Calculated properties

r2SCAN meta-GGA gives an In atom (with a share of the trapped electrons; neighbours O at 2.08, 2.19, 2.31 and 2.38 Å; nearest metal Ga at 2.71 Å; 3.11 Å from the defect) at an O vacancy holding one H (charge -1; as H on metal; the missing O was bonded to 1 In and 2 Ga; nearest metals Ga at 1.9 Å, In at 2.0 Å, Ga at 2.5 Å, Zn at 2.7 Å and In at 3.1 Å) in amorphous indium gallium zinc oxide with an atomic ratio of In:Ga:Zn = 1:2:1 (remark: a learned potential made the glass; metals trap two of the electrons, and in HSE06 such forms are almost never as stable as charge +1; includes a lasting rearrangement of the glass) a defect-induced increase in the s-electron population of the atom's sphere of 0.14.
r2SCAN meta-GGA gives a Ga atom (with a share of the trapped electrons; neighbours O at 1.86, 1.86 and 1.91 Å; nearest metal Ga at 2.40 Å; 1.43 Å from the defect) at an O vacancy (charge 0; the missing O was bonded to 3 Ga; nearest metals Ga at 1.4 Å, Ga at 1.6 Å, Ga at 2.6 Å, Ga at 3.3 Å and Ga at 3.3 Å) in amorphous Ga-Zn oxide (Ga:Zn = 5:1) (remark: a learned potential made the glass; includes a lasting rearrangement of the glass) a defect-induced increase in the s-electron population of the atom's sphere of 0.09.
r2SCAN meta-GGA predicts that an In atom (with a share of the trapped electrons; neighbours O at 2.03, 2.13 and 2.16 Å; nearest metal Ga at 2.59 Å; 4.21 Å from the defect) at interstitial H (charge -1; as a hydroxyl; nearest metals Ga at 2.5 Å, Zn at 2.5 Å, Ga at 2.5 Å, Ga at 2.5 Å and Ga at 2.7 Å) in amorphous indium gallium zinc oxide with an atomic ratio of In:Ga:Zn = 1:4:1 (remark: a learned potential made the glass; metals trap two of the electrons, and in HSE06 such forms are almost never as stable as charge +1; includes a lasting rearrangement of the glass) has a defect-induced increase in the s-electron population of the atom's sphere of 0.15.
r2SCAN meta-GGA predicts that an In atom (with a share of the trapped electrons; neighbours O at 2.08, 2.12 and 2.31 Å; nearest metal Zn at 2.61 Å; 1.79 Å from the defect) at an O vacancy holding one H (charge -1; as H on metal; the missing O was bonded to 2 In and 2 Zn; nearest metals Zn at 1.7 Å, In at 1.8 Å, Zn at 2.0 Å, In at 2.4 Å and In at 3.5 Å) in amorphous In-Ga-Zn oxide (In:Ga:Zn = 2:1:3) (remark: a learned potential made the glass; it may ionize in a larger cell; metals trap two of the electrons, and in HSE06 such forms are almost never as stable as charge +1) has a defect-induced increase in the s-electron population of the atom's sphere of 0.21.
r2SCAN meta-GGA predicts that a Ga atom (with a share of the trapped electrons; neighbours O at 1.85, 1.93 and 1.96 Å; nearest metal Ga at 2.58 Å; 1.58 Å from the defect) at an O vacancy holding one H (charge -1; as H on metal; the missing O was bonded to 2 Ga and 1 Zn; nearest metals Ga at 1.4 Å, Ga at 1.6 Å, Zn at 1.7 Å, Zn at 3.2 Å and Zn at 3.3 Å) in amorphous GaZnO_x (Ga/Zn = 1/5) (remark: a learned potential made the glass; it may ionize in a larger cell; metals trap two of the electrons, and in HSE06 such forms are almost never as stable as charge +1) has a defect-induced increase in the s-electron population of the atom's sphere of 0.13.
r2SCAN meta-GGA predicts that a Ga atom (with a share of the trapped electrons; neighbours O at 1.90, 1.93 and 1.97 Å; nearest metal Ga at 2.50 Å; 1.87 Å from the defect) at an O vacancy holding one H (charge -1; as H on metal; the missing O was bonded to 3 Ga; nearest metals Ga at 1.7 Å, Ga at 1.9 Å, Ga at 2.1 Å, Ga at 3.1 Å and Ga at 3.3 Å) in amorphous Ga2O3 (remark: a learned potential made the glass; metals trap two of the electrons; includes a lasting rearrangement of the glass) has a defect-induced increase in the s-electron population of the atom's sphere of 0.12.
r2SCAN meta-GGA predicts that a Zn atom (with a share of the trapped electrons; neighbours O at 1.96 and 1.96 Å; nearest metal Zn at 2.37 Å; 4.57 Å from the defect) at interstitial H (charge -1; as a hydroxyl; nearest metals Zn at 2.4 Å, Zn at 2.4 Å, Ga at 2.5 Å, Zn at 2.9 Å and Zn at 3.1 Å) in amorphous Ga-Zn oxide (Ga:Zn = 1:2) (remark: a learned potential made the glass; metals trap two of the electrons, and in HSE06 such forms are almost never as stable as charge +1; includes a lasting rearrangement of the glass) has a defect-induced increase in the s-electron population of the atom's sphere of 0.14.
r2SCAN meta-GGA predicts that an In atom (with a share of the trapped electrons; neighbours O at 2.08, 2.14 and 2.24 Å; nearest metal Zn at 2.46 Å; 3.08 Å from the defect) at an O vacancy holding one H (charge -1; as H on metal; the missing O was bonded to 3 Zn; nearest metals Zn at 1.7 Å, Zn at 1.7 Å, Zn at 2.8 Å, Zn at 3.1 Å and In at 3.1 Å) in amorphous InZnO_x (In/Zn = 1/2) (remark: a learned potential made the glass; it may ionize in a larger cell; metals trap two of the electrons, and in HSE06 such forms are almost never as stable as charge +1; includes a lasting rearrangement of the glass) has a defect-induced increase in the s-electron population of the atom's sphere of 0.19.
r2SCAN meta-GGA predicts that a Zn atom (with a share of the trapped electrons; neighbours O at 1.99, 2.06 and 2.17 Å; nearest metal Zn at 2.43 Å; 1.6 Å from the defect) at an O vacancy with one H 2.4 Å away (charge -1; as H on metal; the missing O was bonded to 1 In and 2 Zn; the metals nearest to the vacant site are Zn at 1.5 Å, Zn at 1.6 Å, In at 2.4 Å, Zn at 2.8 Å and Zn at 2.9 Å) in amorphous In-Ga-Zn oxide (In:Ga:Zn = 5:1:6) (remark: a learned potential made the glass; it may ionize in a larger cell; metals trap two of the electrons, and in HSE06 such forms are almost never as stable as charge +1) has a defect-induced increase in the s-electron population of the atom's sphere of 0.08.
r2SCAN meta-GGA predicts that an In atom (with a share of the trapped electrons; neighbours O at 2.19, 2.22, 2.23 and 2.27 Å; H at 2.06 Å; nearest metal In at 2.79 Å; 1.83 Å from the defect) at an O vacancy holding one H (charge -1; as H on metal; the missing O was bonded to 3 In and 1 Zn; nearest metals In at 1.8 Å, In at 2.1 Å, Zn at 2.2 Å, In at 2.3 Å and Ga at 3.2 Å) in amorphous indium gallium zinc oxide with an atomic ratio of In:Ga:Zn = 2:1:1 (remark: a learned potential made the glass; it may ionize in a larger cell; metals trap two of the electrons, and in HSE06 such forms are almost never as stable as charge +1) has a defect-induced increase in the s-electron population of the atom's sphere of 0.12.
r2SCAN meta-GGA gives an In atom (with a share of the trapped electrons; neighbours O at 2.16, 2.22 and 2.25 Å; H at 2.29 Å; nearest metal Zn at 2.95 Å; 1.82 Å from the defect) at an O vacancy holding one H (charge -1; as H on metal; the missing O was bonded to 3 In and 1 Zn; nearest metals In at 1.8 Å, In at 2.2 Å, Zn at 2.2 Å, In at 2.3 Å and Zn at 3.7 Å) in amorphous In-Ga-Zn oxide (In:Ga:Zn = 2:1:2) (remark: a learned potential made the glass; it may ionize in a larger cell; metals trap two of the electrons, and in HSE06 such forms are almost never as stable as charge +1) a defect-induced increase in the s-electron population of the atom's sphere of 0.19.
r2SCAN meta-GGA predicts that a Ga atom (with a share of the trapped electrons; neighbours O at 1.88, 1.91 and 1.92 Å; nearest metal Ga at 2.54 Å; 1.66 Å from the defect) at an O vacancy (charge 0; the missing O was bonded to 2 Ga and 1 Zn; nearest metals Ga at 1.5 Å, Ga at 1.7 Å, Zn at 2.5 Å, Ga at 3.5 Å and Ga at 3.8 Å) in amorphous GaZnO_x (Ga/Zn = 1/1) (remark: a learned potential made the glass) has a defect-induced increase in the s-electron population of the atom's sphere of 0.08.
r2SCAN meta-GGA gives a Ga atom (with a share of the trapped electrons; neighbours O at 1.82, 1.87 and 1.91 Å; nearest metal Ga at 2.54 Å; 1.75 Å from the defect) at an O vacancy (charge 0; the missing O was bonded to 2 Ga and 1 Zn; nearest metals Ga at 1.5 Å, Ga at 1.7 Å, Zn at 2.0 Å, Zn at 3.5 Å and Ga at 3.6 Å) in amorphous indium gallium zinc oxide with an atomic ratio of In:Ga:Zn = 1:1:2 (remark: a learned potential made the glass) a defect-induced increase in the s-electron population of the atom's sphere of 0.05.
r2SCAN meta-GGA predicts that an In atom (with a share of the trapped electrons; neighbours O at 2.08, 2.10, 2.13 and 2.30 Å; nearest metal In at 2.94 Å; 3.59 Å from the defect) at interstitial H (charge -1; as a hydroxyl; nearest metals Zn at 2.3 Å, Zn at 2.4 Å, In at 2.5 Å, Zn at 2.7 Å and Ga at 2.8 Å) in amorphous indium gallium zinc oxide with an atomic ratio of In:Ga:Zn = 5:1:3 (remark: a learned potential made the glass; the structure isn't a minimum in HSE06; it may ionize in a larger cell; metals trap two of the electrons, and in HSE06 such forms are almost never as stable as charge +1; includes a lasting rearrangement of the glass) has a defect-induced increase in the s-electron population of the atom's sphere of 0.10.
r2SCAN meta-GGA gives a Ga atom (with a share of the trapped electrons; neighbours O at 1.85, 1.90 and 1.93 Å; nearest metal Ga at 2.44 Å; 1.69 Å from the defect) at an O vacancy (charge 0; the missing O was bonded to 1 In and 2 Ga; nearest metals Ga at 1.7 Å, Ga at 1.8 Å, In at 2.6 Å, In at 3.2 Å and Zn at 3.5 Å) in amorphous indium gallium zinc oxide with an atomic ratio of In:Ga:Zn = 2:3:1 (remark: a learned potential made the glass) a defect-induced increase in the s-electron population of the atom's sphere of 0.09.
r2SCAN meta-GGA predicts that a Ga atom (with a share of the trapped electrons; neighbours O at 1.86, 1.88 and 1.96 Å; nearest metal In at 2.78 Å; 1.81 Å from the defect) at an O vacancy (charge 0; the missing O was bonded to 2 In and 1 Ga; nearest metals In at 1.7 Å, Ga at 1.8 Å, In at 2.6 Å, Zn at 3.7 Å and Ga at 3.8 Å) in amorphous indium gallium zinc oxide with an atomic ratio of In:Ga:Zn = 10:1:1 (remark: a learned potential made the glass) has a defect-induced increase in the s-electron population of the atom's sphere of 0.08.
r2SCAN meta-GGA predicts that a Ga atom (with a share of the trapped electrons; neighbours O at 1.87, 1.88 and 1.90 Å; nearest metal In at 2.51 Å; 2.92 Å from the defect) at an O vacancy holding one H (charge -1; as H on metal; the missing O was bonded to 3 Ga; nearest metals Ga at 1.6 Å, Ga at 2.1 Å, Ga at 2.9 Å, In at 3.1 Å and In at 3.4 Å) in amorphous InGaO_x (In/Ga = 1/2) (remark: a learned potential made the glass; metals trap two of the electrons, and in HSE06 such forms are almost never as stable as charge +1; includes a lasting rearrangement of the glass) has a defect-induced increase in the s-electron population of the atom's sphere of 0.12.
r2SCAN meta-GGA predicts that an In atom (with a share of the trapped electrons; neighbours O at 2.16, 2.21, 2.25 and 2.43 Å; nearest metal Ga at 2.73 Å; 2.66 Å from the defect) at interstitial H (charge -1; as a hydroxyl; nearest metals Ga at 2.6 Å, In at 2.7 Å, In at 2.7 Å, Zn at 2.8 Å and Zn at 2.8 Å) in amorphous indium gallium zinc oxide with an atomic ratio of In:Ga:Zn = 3:1:2 (remark: a learned potential made the glass; metals trap two of the electrons, and in HSE06 such forms are almost never as stable as charge +1; includes a lasting rearrangement of the glass) has a defect-induced increase in the s-electron population of the atom's sphere of 0.09.
r2SCAN meta-GGA gives an In atom (with a share of the trapped electrons; neighbours O at 2.06, 2.09, 2.11 and 2.25 Å; nearest metal In at 2.85 Å; 6.52 Å from the defect) at interstitial H (charge -1; as a hydroxyl; nearest metals In at 2.5 Å, In at 2.5 Å, In at 2.6 Å, In at 2.8 Å and In at 3.2 Å) in amorphous In-Ga oxide (In:Ga = 3:1) (remark: a learned potential made the glass; metals trap two of the electrons, and in HSE06 such forms are almost never as stable as charge +1; includes a lasting rearrangement of the glass) a defect-induced increase in the s-electron population of the atom's sphere of 0.06.
r2SCAN meta-GGA gives an In atom (with a share of the trapped electrons; neighbours O at 2.08, 2.09 and 2.28 Å; nearest metal Zn at 2.60 Å; 2.93 Å from the defect) at interstitial H (charge -1; as a hydroxyl; nearest metals Zn at 2.4 Å, In at 2.8 Å, In at 2.9 Å, In at 3.0 Å and In at 3.1 Å) in amorphous In-Zn oxide (In:Zn = 2:1) (remark: a learned potential made the glass; metals trap two of the electrons, and in HSE06 such forms are almost never as stable as charge +1) a defect-induced increase in the s-electron population of the atom's sphere of 0.18.
r2SCAN meta-GGA predicts that a Zn atom (with a share of the trapped electrons; neighbours O at 1.96, 2.00 and 2.17 Å; nearest metal Zn at 2.57 Å; 1.63 Å from the defect) at an O vacancy (charge 0; the missing O was bonded to 4 Zn; nearest metals Zn at 1.6 Å, Zn at 1.8 Å, Zn at 1.9 Å, Zn at 2.6 Å and Ga at 3.5 Å) in amorphous indium gallium zinc oxide with an atomic ratio of In:Ga:Zn = 1:3:6 (remark: a learned potential made the glass) has a defect-induced increase in the s-electron population of the atom's sphere of 0.07.
r2SCAN meta-GGA gives a Ga atom (with a share of the trapped electrons; neighbours O at 1.88, 1.89 and 1.93 Å; nearest metal Ga at 2.56 Å; 1.65 Å from the defect) at an O vacancy (charge 0; the missing O was bonded to 2 Ga and 1 Zn; nearest metals Ga at 1.4 Å, Ga at 1.6 Å, Zn at 2.4 Å, Ga at 3.1 Å and Ga at 3.3 Å) in amorphous GaZnO_x (Ga/Zn = 2/1) (remark: a learned potential made the glass) a defect-induced increase in the s-electron population of the atom's sphere of 0.07.